Mg_2 cluster on the clean InP(110) surface (prior to any reaction with the substrate) was studied in r2SCAN+rVV10 (remark: this method missed its lab check; the flat form isn't level), where its energy change on going from the flat-lying to the heaped or upright form equals 0.91 eV.
Within RPBE, Ni_2 cluster on the clean RuO2(110) surface (prior to any reaction with the substrate) (remark: the same calculation in r2SCAN+rVV10 missed its lab check; rests on an intact structure that is metastable against reacting with the surface; the slab's magnetism may be an artefact) is found to have an energy change on going from the flat-lying to the heaped or upright form of 1.23 eV.
a 5-atom Ta cluster on bare RuAl(110) (unreacted with the surface) was studied in DFT (PBEsol) (remark: the same calculation in r2SCAN+rVV10 missed its lab check), where its energy change on going from the flat-lying to the heaped or upright form equals 0.58 eV.
supported Sn_6 on the bare CoSi2(111) surface terminated by the Si-Co-Si trilayer (prior to any reaction with the substrate) was studied in r2SCAN+rVV10 (remark: this method missed its lab check; a larger cell may hold a lower, longer shape), where its energy change on going from the flat-lying to the heaped or upright form equals 0.83 eV.
a 4-atom Bi cluster on Ag(111) (unreacted with the surface) was studied in r2SCAN+rVV10 (remark: this method missed its lab check), where its energy change on going from the flat-lying to the heaped or upright form equals 1.55 eV.
Mg5 cluster on Rh(111) (prior to any reaction with the substrate) was studied in r2SCAN+rVV10 (remark: this method missed its lab check; the program warned about an electronic state; the slab's magnetism may be an artefact), where its energy change on going from the flat-lying to the heaped or upright form equals 1.39 eV.
Within RPBE, a 4-atom Fe cluster on bare NiAl(110) (unreacted with the surface) (remark: the same calculation in r2SCAN+rVV10 missed its lab check) is found to have an energy change on going from the flat-lying to the heaped or upright form of 0.33 eV.
Within r2SCAN+rVV10, Mn5 cluster on Pt(111) (prior to any reaction with the substrate) (remark: this method missed its lab check) is found to have an energy change on going from the flat-lying to the heaped or upright form of 1.79 eV.
Within r2SCAN+rVV10, a 5-atom Ag cluster on monolayer MoSe2 (unreacted with the surface) (remark: this method missed its lab check; the program warned about an electronic state; the flat form isn't level) is found to have an energy change on going from the flat-lying to the heaped or upright form of -0.02 eV.
a 5-atom Mn cluster on bare WC(0001), ending in W (unreacted with the surface) was studied in r2SCAN+rVV10 (remark: this method missed its lab check), where its energy change on going from the flat-lying to the heaped or upright form equals 1.07 eV.
Within r2SCAN+rVV10, niobium cluster (n = 5) on a bare monoclinic-phase HfO2(-111) substrate (prior to any reaction with the substrate) (remark: this method missed its lab check) is found to have an energy change on going from the flat-lying to the heaped or upright form of -0.37 eV.
Within rev-vdW-DF2, a 6-atom Ir cluster on fluorinated α-Al2O3(0001), with 15.3 bridging F per nm² (unreacted with the surface) (remark: the same calculation in r2SCAN+rVV10 missed its lab check; the flat form isn't level) is found to have an energy change on going from the flat-lying to the heaped or upright form of -0.26 eV.
Within rev-vdW-DF2, Co_3 cluster on the clean AlN(10-10) surface (prior to any reaction with the substrate) (remark: the same calculation in r2SCAN+rVV10 missed its lab check) is found to have an energy change on going from the flat-lying to the heaped or upright form of 1.46 eV.
Within r2SCAN+rVV10, a Mn cluster with 2 atoms on θ-TaN(0001), the next N sites being fully occupied by NH (prior to any reaction with the substrate) (remark: this method missed its lab check; rests on an intact structure that is metastable against reacting with the surface; the slab's magnetism may be an artefact; an idealized termination) is found to have an energy change on going from the flat-lying to the heaped or upright form of 0.79 eV.
a 5-atom In cluster on bare rutile TiO2(110) (unreacted with the surface) was studied in DFT (PBEsol) (remark: the same calculation in r2SCAN+rVV10 missed its lab check; a larger cell may hold a lower, longer shape; depends on the slab's thickness), where its energy change on going from the flat-lying to the heaped or upright form equals 0.36 eV.
Within r2SCAN+rVV10, a cluster of 4 cobalt atoms on the bare La2O3(0001) surface, hexagonal polymorph (prior to any reaction with the substrate) (remark: this method missed its lab check) is found to have an energy change on going from the flat-lying to the heaped or upright form of -0.18 eV.
the Sb_4 cluster on a 1T-PtSe2 monolayer (prior to any reaction with the substrate) was studied in rev-vdW-DF2 (remark: the same calculation in r2SCAN+rVV10 missed its lab check), where its energy change on going from the flat-lying to the heaped or upright form equals -1.31 eV.
Within DFT (PBEsol), the Nb_2 cluster on a 1T-HfS2 monolayer (prior to any reaction with the substrate) (remark: the same calculation in r2SCAN+rVV10 missed its lab check) is found to have an energy change on going from the flat-lying to the heaped or upright form of 2.99 eV.